Computed values

ordered Hf₀.₅Zr₀.₅O₂ (space group Pc), V_O center, chemically ordered alloy, most stable configuration at every charge state by HSE06 (remark: not checked against measurements) → formation energy relative to the unstrained crystal at -1.5% hydrostatic volume strain, defect charge 0 -42 meV, formation energy relative to the unstrained crystal at +1.5% hydrostatic volume strain, defect charge 0 35 meV, change in defect formation energy at -2% biaxial strain in the (001) plane for charge state 0 -49 meV, change in defect formation energy at +2% biaxial strain in the (001) plane for charge state 0 4 meV, strain-induced shift in formation energy for charge state q = 0, uniaxial stress along [100], ε = -1% -12 meV, strain-induced shift in formation energy for charge state q = 0, uniaxial stress along [100], ε = +1% 8 meV
c-silicon, (Siᵢ + B_Si) complex, lowest formation energy configuration for each q by HSE06 → E_f(strained) − E_f(unstrained) for q = -1 at EF = E_VBM, hydrostatic ΔV/V0 = -1.5% 8 meV, E_f(strained) − E_f(unstrained) for q = -1 at EF = E_VBM, hydrostatic ΔV/V0 = +1.5% -11 meV, formation energy relative to the unstrained crystal at -2% biaxial strain in the (001) plane, most stable orientation, defect charge -1, Fermi energy at the valence band edge -165 meV, formation energy relative to the unstrained crystal at +2% biaxial strain in the (001) plane, most stable orientation, defect charge -1, Fermi energy at the valence band edge -270 meV, formation energy at -1% strain under [110] uniaxial stress relative to the unstrained crystal, charge state -1, energetically most favourable orientation, Fermi level at the valence band maximum -153 meV, formation energy at +1% strain under [110] uniaxial stress relative to the unstrained crystal, charge state -1, energetically most favourable orientation, Fermi level at the valence band maximum -153 meV
hexagonal gallium nitride, Al_Ga center, lowest formation energy configuration for each q by HSE06 (remark: not checked against measurements) → formation energy relative to the unstrained crystal at -1.5% hydrostatic volume strain, defect charge 0 -39 meV, formation energy relative to the unstrained crystal at +1.5% hydrostatic volume strain, defect charge 0 37 meV, change in defect formation energy at -2% biaxial strain in the (001) plane for charge state 0 -74 meV, change in defect formation energy at +2% biaxial strain in the (001) plane for charge state 0 67 meV, strain-induced shift in formation energy for charge state q = 0, uniaxial stress along [100], ε = -1% -12 meV, strain-induced shift in formation energy for charge state q = 0, uniaxial stress along [100], ε = +1% 12 meV
beta-Si3N4 (space group P63/m), Bi on Si's site, in its lowest form at each charge by HSE06 (remark: the supercell may bias an open shell's anisotropy; not checked against measurements) → E_f(strained) − E_f(unstrained) for q = -2 at EF = E_VBM, hydrostatic ΔV/V0 = -1.5% 272 meV, E_f(strained) − E_f(unstrained) for q = -2 at EF = E_VBM, hydrostatic ΔV/V0 = +1.5% -286 meV, E_form(ε_biax = -2%) − E_form(ε_biax = 0), (001) plane, q = -2, EF = EV 768 meV, E_form(ε_biax = +2%) − E_form(ε_biax = 0), (001) plane, q = -2, EF = EV -868 meV, formation energy at -1% strain under [100] uniaxial stress relative to the unstrained crystal, charge state -2, energetically most favourable orientation, Fermi level at the valence band maximum -2 meV, formation energy at +1% strain under [100] uniaxial stress relative to the unstrained crystal, charge state -2, energetically most favourable orientation, Fermi level at the valence band maximum -267 meV